Computed values

WC gives a (11-20)-oriented Y2ScAlO6 surface (space group P-6m2, no. 187) (5.3 Å thick) (remark: doubtful: it includes the strain energy of another functional's geometry) a surface energy of 1.4 J/m2.

PBE predicts that a (0 0 1)-oriented iron trigallide surface (space group P4_2/mnm, no. 136) (9.9 Å thick) (remark: doubtful) has a surface energy of 1.7 J/m2.

PBE predicts that a (0 0 1)-oriented CoCu3 surface (space group Cmcm, no. 63) (5.3 Å thick) (remark: doubtful: it includes the strain energy of another functional's geometry) has a surface energy of 2.0 J/m2.

PBE gives a (11-20)-oriented Hf3N2 surface (space group R3m, no. 160) (4.8 Å thick) a surface energy of 2.2 J/m2.

PBEsol gives a (1 0 1)-oriented bismuth oxyselenide surface (space group I4/mmm, no. 139) (7.4 Å thick) a surface energy of 0.5 J/m2.

PBEsol gives a (0001)-oriented FeCo2 surface (space group P-3m1, no. 164) (18.2 Å thick) a surface energy of 2.6 J/m2.

revPBE+D3(BJ) gives a (0 1 0)-oriented BaSr surface (space group Cmmm, no. 65) (10.1 Å thick) (remark: doubtful: it includes the strain energy of another functional's geometry) a surface energy of 0.5 J/m2.

PBE gives a (0 0 1)-oriented TiGeSi surface (space group P2/c, no. 13) (12.1 Å thick) a surface energy of 1.6 J/m2.